Calculated properties

Calculations on monoclinic Co3IrTe8 (#12) with r2SCAN+rVV10 yield a modulus of rigidity (G) of 25.6 GPa, a Young modulus of 66.7 GPa, a Poisson's ratio σ of 0.30, a mass per unit volume of 8.36 g/cc, a bulk modulus under hydrostatic loading of 49.0 GPa and an A^U of 1.6. With r2SCAN+rVV10, we obtain for orthorhombic AgAlTe2 (#31) a second-order elastic constant C44 of 21.7 GPa, a second-order elastic constant C55 of 19.9 GPa and a second-order elastic constant C66 of 9.3 GPa. With r2SCAN, we obtain for Mo2Zn9Al3 (P-3m1) (remark: metallic, and in good metals electrons carry most of the heat) a ratio of bulk to shear moduli (K/G) of 1.88, a longitudinal sound velocity of 5.48 km/s, a shear wave velocity of 3.06 km/s, an average sound velocity of 3.40 km/s, a T_D of 404 K and a minimum lattice thermal conductivity of 1.0 W/m·K. Calculations on orthorhombic Ca2PaH8 (#71) with r2SCAN yield a transport spin polarisation of 98 %.